Computed values

formula	space group	system	functional	remark	result
rhombohedral TaS₂H	R3m	2D form, 4-layer slab	r2SCAN+D3(BJ)	doubtful	electron affinity (EA) 4.18 eV
double perovskite Sr₂LuBiO₆	-	-	DFT-r2SCAN	-	theoretical largest spacing between adjacent energy levels near the Fermi level 2.517 eV; theoretical ε(lowest unoccupied) − ε(highest occupied) 2.473 eV